Relaxed structures from a DFT study of the aqueous equilibrium [Sb(OH)3] + Br⁻ + H⁺ ⇌ [SbBr(OH)2(H2O)]

They can include metastable forms and fragments. Learned potentials proposed many of the starting structures.

A dissolved species (1 Br, 2 H, 2 O and 1 Sb atoms, singlet), relaxed in B3LYP-D4 in a continuum of water:
6
pbc="F F F"
Sb -0.016 -0.396 -1.183
Br -2.365 0.651 -0.572
O 1.056 1.132 -0.463
O 0.114 -1.556 0.442
H 0.216 -1.059 1.272
H 0.995 1.228 0.504

A dissolved species (1 Br, 4 H, 3 O and 1 Sb atoms, singlet), relaxed in B3LYP-D4 in a continuum of water:
9
pbc="F F F"
Sb 0.359 -0.685 0.658
Br 2.632 -1.861 -0.259
O 1.022 1.115 0.022
O -1.726 0.624 0.871
O -0.618 -1.156 -1.043
H 1.897 1.052 -0.395
H -1.808 1.291 0.167
H -1.738 1.127 1.703
H -0.02 -1.506 -1.724

A dissolved species (1 Br, 6 H, 4 O and 1 Sb atoms, singlet), relaxed in B3LYP-D4 in a continuum of water:
12
pbc="F F F"
Sb 0.078 0.08 -0.927
Br -1.884 -1.214 -2.312
O -0.088 -2.225 0.762
O -0.33 1.873 -1.757
O 1.78 1.523 0.5
O -1.16 0.515 0.596
H -1.217 -0.263 1.177
H 1.282 2.012 1.175
H 2.356 0.925 1.005
H -0.459 -2.97 0.263
H 0.818 -2.503 0.974
H -1.175 2.248 -1.457

A dissolved species (1 Br, 6 H, 4 O and 1 Sb atoms, singlet), relaxed in B3LYP-D4 in a continuum of water:
12
pbc="F F F"
Sb 0.082 0.067 -0.931
Br -1.867 -1.227 -2.333
O -0.088 -2.239 0.764
O -0.317 1.861 -1.763
O 1.772 1.52 0.502
O -1.17 0.499 0.582
H -1.238 -0.282 1.157
H 1.26 2.091 1.098
H 2.269 0.932 1.095
H -0.348 -3.013 0.239
H 0.812 -2.443 1.065
H -1.168 2.234 -1.476

A dissolved species with 12 outer waters (1 Br, 28 H, 15 O and 1 Sb atoms, singlet), relaxed in B3LYP-D4 in a continuum of water:
45
pbc="F F F"
Sb 1.996 -0.146 1.559
Br 3.676 -2.463 1.101
O 3.01 0.881 0.169
O 0.682 1.691 1.51
O 0.592 -0.966 0.336
H 3.681 0.356 -0.34
H 0.298 1.944 0.616
H -0.101 1.544 2.135
H 0.933 -1.67 -0.267
O -1.535 -1.471 2.074
H -0.792 -1.387 1.432
H -2.335 -1.219 1.56
O 1.996 1.935 -2.132
H 2.363 1.651 -1.259
H 2.009 1.099 -2.643
O 4.68 -0.482 -1.528
H 3.971 -0.587 -2.204
H 4.715 -1.34 -1.072
O -3.492 2.134 1.765
H -3.615 1.315 1.236
H -3.112 2.8 1.145
O -1.319 1.135 3.113
H -1.396 0.182 2.879
H -2.118 1.547 2.694
O -0.356 2.378 -0.858
H 0.451 2.328 -1.432
H -0.854 1.554 -1.078
O -3.553 -0.357 0.484
H -4.331 -0.799 0.114
H -2.898 -0.289 -0.254
O -1.452 -0.086 -1.204
H -0.695 -0.433 -0.662
H -1.374 -0.507 -2.073
O 2.433 -0.686 -3.171
H 2.51 -0.961 -4.097
H 2.056 -1.46 -2.694
O -2.278 4.047 0.147
H -2.834 4.394 -0.567
H -1.559 3.546 -0.308
O -1.572 -4.049 3.043
H -1.939 -4.61 2.345
H -1.585 -3.137 2.664
O 1.597 -2.747 -1.518
H 1.093 -3.538 -1.766
H 2.355 -3.069 -0.995

A dissolved species with 12 outer waters (1 Br, 26 H, 14 O and 1 Sb atoms, singlet), relaxed in B3LYP-D4 in a continuum of water:
42
pbc="F F F"
Sb -1.107 -1.731 0.507
Br 0.633 -3.227 2.053
O 0.371 -1.343 -0.801
O -0.905 -0.187 1.751
H 1.193 -0.893 -0.464
H -0.019 0.269 1.773
O 1.33 1.315 1.89
H 0.992 2.157 1.51
H 1.516 1.446 2.853
O -2.43 -0.066 -0.93
H -1.883 0.118 -1.733
H -2.437 0.785 -0.414
O -0.14 -1.51 -4.882
H 0.157 -2.175 -4.212
H -0.957 -1.875 -5.255
O -0.465 0.288 -2.789
H -0.425 -0.224 -3.63
H -0.085 -0.334 -2.117
O 1.451 2.08 -1.833
H 1.97 1.414 -1.332
H 0.771 1.542 -2.298
O 1.707 1.32 4.577
H 2.636 1.257 4.846
H 1.335 0.414 4.714
O 0.679 -3.158 -2.833
H 0.634 -2.543 -2.06
H 1.608 -3.429 -2.888
O -4.712 -1.634 -1.103
H -5.431 -1.106 -1.48
H -3.939 -1.025 -1.081
O -2.222 2.017 0.797
H -1.441 2.563 0.555
H -1.821 1.274 1.309
O 2.549 0.093 -0.129
H 2.267 0.526 0.719
H 3.422 -0.294 0.03
O 0.515 -1.148 4.823
H 0.858 -1.713 5.532
H 0.563 -1.703 4.02
O 0.223 3.279 0.277
H 0.658 2.921 -0.543
H 0.38 4.235 0.27

A dissolved species with 12 outer waters (1 Br, 30 H, 16 O and 1 Sb atoms, singlet), relaxed in B3LYP-D4 in a continuum of water:
48
pbc="F F F"
Sb 1.039 -0.764 -1.192
Br -0.674 -1.027 -3.418
O -0.333 -2.928 0.221
O 1.79 0.916 -2.016
O 2.465 -0.18 0.726
O -0.4 0.285 -0.217
H -0.727 -0.192 0.584
H 1.974 -0.181 1.605
H 2.746 0.762 0.583
H -1.051 -3.183 -0.405
H 0.414 -3.568 0.137
H 1.114 1.517 -2.425
O -0.001 2.603 -3.213
H -0.596 3.04 -2.56
H -0.581 1.999 -3.703
O 1.941 -4.427 0.012
H 2.658 -3.778 0.222
H 2.042 -5.136 0.664
O -1.701 3.625 -1.264
H -2.25 2.805 -1.25
H -2.313 4.358 -1.429
O 1.198 -0.13 3.057
H 0.325 -0.519 2.818
H 1.011 0.828 3.21
O 0.688 2.579 3.314
H -0.095 2.772 3.851
H 0.413 2.754 2.379
O 0.185 2.797 0.655
H 0.008 1.868 0.357
H -0.439 3.328 0.119
O 2.88 2.414 -0.04
H 2.606 1.971 -0.882
H 2.017 2.745 0.293
O -2.727 1.052 -1.288
H -1.84 0.759 -0.943
H -2.706 0.811 -2.229
O -1.117 -1.182 2.032
H -0.885 -1.98 1.488
H -1.99 -1.345 2.417
O -2.491 -3.178 -1.48
H -2.081 -2.67 -2.205
H -3.051 -2.51 -1.013
O -3.968 -1.212 -0.188
H -3.594 -0.376 -0.553
H -3.705 -1.208 0.745
O 3.9 -2.544 0.494
H 3.485 -1.662 0.633
H 4.417 -2.71 1.297

A dissolved species with 12 outer waters (1 Br, 30 H, 16 O and 1 Sb atoms, singlet), relaxed in B3LYP-D4 in a continuum of water:
48
pbc="F F F"
Sb 0.134 -1.998 0.742
Br 2.052 -3.691 -0.453
O 1.201 -0.394 0.123
O -1.467 -0.386 1.543
O -0.997 -2.023 -0.896
H 1.87 -0.127 0.809
H -1.338 0.437 1.005
H -1.147 -0.169 2.462
H -0.6 -1.615 -1.713
O 2.07 -1.456 3.889
H 2.023 -2.375 3.542
H 1.15 -1.119 3.952
O -0.628 1.621 -0.101
H -1.091 1.563 -0.972
H 0.128 0.988 -0.149
O 1.232 2.196 3.374
H 0.8 2.777 2.703
H 1.91 1.685 2.879
O 2.9 0.354 2.101
H 3.86 0.374 1.972
H 2.717 -0.366 2.767
O -0.32 0.066 3.931
H 0.198 0.908 3.791
H -0.841 0.203 4.737
O 2.311 -0.092 -2.318
H 2.518 0.851 -2.398
H 1.973 -0.205 -1.392
O 0.006 3.76 1.439
H -0.818 4.148 1.771
H -0.279 3.04 0.821
O -0.188 -0.789 -3.184
H -0.786 -0.018 -3.031
H 0.725 -0.469 -2.981
O 2.194 -4.08 2.952
H 3.012 -4.476 3.291
H 2.295 -4.096 1.98
O -3.42 -0.807 -1.096
H -2.571 -1.292 -0.93
H -3.686 -0.477 -0.224
O -1.985 1.138 -2.422
H -2.639 0.52 -2.016
H -2.491 1.762 -2.994
O -3.314 2.918 -4.07
H -4.034 3.399 -3.631
H -3.744 2.467 -4.814
O -0.477 -1.898 -5.683
H -0.353 -1.471 -4.8
H -0.064 -1.287 -6.311
